Calculated properties

## amorphous HfO2 with 6.7 OH per nm², reaction [C6H5N]H* + Hf(NEtMe)4 → [C6H5N]Hf(NEtMe)3* + HNEtMe (Hf(NEtMe)4 = tetrakis(ethylmethylamido)hafnium) at a full inhibitor layer of aniline (bound by aniline + OH* → C6H6N* + H2O; 4.2 per nm²), 1.19 nm² cell, gas at 10 Pa
transition-state theory on optB88-vdW//r²SCAN+rVV10 results
remark: not checked against measurements; a higher saddle may lie on the way; an unconfirmed saddle; crowded by its periodic images; one patch of a glass that a learned potential made; with estimated vibrations
log10 of the net turnover frequency in s⁻¹ at 150 °C, neglecting competing reactions: -23.4
log10 of the net turnover frequency in s⁻¹ at 250 °C, neglecting competing reactions: -20.3
log10 of the net turnover frequency in s⁻¹ at 350 °C, neglecting competing reactions: -18.1

## p(2×1)-O/Mo(110) (0.5 ML, threefold hollow), surface O atom (bonded to 3 Mo, and to Mo of the adsorbate; 0.1 Å above the adsorbate-free surface's top heavy atom) beside reacted Mo(C6H6)2 (split into C6H6Mo (on Mo and O) and C6H6 (with no bond to the surface)), adsorbed at an areal density of 0.89/nm²
r²SCAN on r²SCAN+rVV10 geometries results
remark: other products may be lower
ground-state partial charge on O from Bader analysis: -1.14 e
Bader charge on core-ionised O, counting the hole's positive charge: -0.78 e

## slab of Si(110) whose top-layer atoms are each capped with one H, etch step (*Si)(*SiH)SiF2 + H2O2(g) → (*Si)SiF2(OH) + *SiH(OH) (H2O2 breaking the Si-Si chain bond; once the site has reacted with 1 HF), lateral cell size: 1.25 nm²
r²SCAN+rVV10 results
length of the new Si-O bond in the product (shorter of two): 1.65 Å
length of the new Si-O bond in the product (longer of two): 1.71 Å

## gas-phase dissociation HfBr(NMe2)⁺ → HfBr⁺ + NMe2
ωB97M-V//ωB97X-D3(BJ) results
remark: not checked against measurements; spin-contaminated
D(0 K): 4.37 eV

## low quartz (SiO2), Pt_i center, ground-state structure at each charge state q
r2SCAN results
remark: not checked against measurements
lowest principal value of the force dipole tensor at defect charge q = 0 (positive when it dilates the crystal): 1.0 eV
middle principal value of the elastic dipole tensor P_ij at q = 0 (positive = expands the crystal): 6.3 eV
P_1 in the 0 charge state (elastic dipole principal values ordered P_1 ≥ P_2 ≥ P_3, positive for dilatation of the crystal): 8.9 eV

## Y/Ta co-substituted Pca2₁ Hf0.5Zr0.5O2 (Y on 6.25% of cation sites, Ta on 6.25% of cation sites), (001)-oriented film, ε = 0% (biaxial), one Hf14Zr14Y2Ta2O64 special quasirandom structure, monodomain, x1 along the long cell axis, x3 along P referenced to fluorite
r²SCAN+rVV10 results
remark: not checked against measurements
33 component of the piezoelectric stress tensor e: -1.55 C/m2
31 component of the piezoelectric stress tensor e: -1.69 C/m2
32 component of the piezoelectric stress tensor e: -1.63 C/m2
15 component of the piezoelectric stress tensor e: -0.24 C/m2
24 component of the piezoelectric stress tensor e: 0.71 C/m2

## polar orthorhombic (Pca21) ZrO2 with S on 6.25% of the anion sites, stress-free, Zr32O60S4 cell
r²SCAN+rVV10 results
mean Born charge of zirconium: 5.38 e
mean Born charge of oxygen: -2.73 e
mean Born charge of sulfur: -2.06 e

## amorphous multicomponent oxide with In, Ga and Zn cations in a mole ratio of 2:1:1, O atom (bonded to 1 In, 1 Ga and 2 Zn; 3.95 Å from the defect) at interstitial H (charge +1; as a hydroxyl; nearest metals Zn at 2.6 Å, In at 2.6 Å, In at 2.6 Å, Zn at 3.0 Å and Ga at 3.0 Å)
r2SCAN results
remark: not checked against measurements; a learned potential made the glass; without the cell's charged background, about 0.2 eV higher per unit of positive charge; with the core hole its sign may differ
initial-state contribution to the O 1s binding energy shift from the average over O atoms in the defect-free film: 0.71 eV
initial-state contribution to the O 1s binding energy shift, referenced to the same atom with no defect present: 0.12 eV

## amorphous multicomponent oxide with In, Ga and Zn cations in a mole ratio of 1:1:2, Zn atom (bonded to 4 O at 1.87 to 2.17 Å), defect-free, melt-quenched sample 1
r²SCAN with semicore states results
remark: such values missed their lab check; a learned potential made the glass; the sign means little, as η is near 1
⁶⁷Zn quadrupolar coupling constant C_Q: 29.1 MHz

## Ti2CN [I41/amd], molybdenum diffusing by the vacancy mechanism, alloy with ordered site occupancy, diffusing atom at a Ti lattice site, forming a pair with a missing Ti atom
RPBE on r²SCAN geometries results
remark: the same calculation in r2SCAN missed its lab check
activation energy for diffusion with a frozen-in vacancy concentration: 4.05 eV

## amorphous phase of Al2O3, reaction Al-O + HF → Al-F + H-O of one molecule with one Al-O bond, at the bond with the most stable TS found
r²SCAN on r²SCAN+rVV10 geometries results
remark: barely checked against measurements; a learned potential made the glass; probably about 0.2 eV too low, to judge by coupled cluster on molecules; the search is unsure in glasses with a metal; the molecule may have easier ways to react; includes the molecule's move from another atom, where it may react more easily
energy barrier relative to the most stable pre-reaction complex at the bond: 0.04 eV

## clean Ru(0001), RuO4 adsorbed on a full inhibitor layer of trichloro(propyl)silane (bound by Si(nPr)Cl3 → SiC3H7Cl* + 2 Cl*; 1.3 per nm²), less one molecule per cell,, 1.57 nm² periodic slab model
transition-state theory on r²SCAN+rVV10 results
remark: not checked against measurements; with estimated vibrations
Arrhenius desorption activation energy of the intact molecule at 250 °C: 4.77 eV
log10(ν_des / s⁻¹) for desorption of the intact molecule at 250 °C: 17.7
log10[k_des,mol (s⁻¹)] at 150 °C: -39.1
log10[k_des,mol (s⁻¹)] at 250 °C: -28.2
log10[k_des,mol (s⁻¹)] at 350 °C: -20.8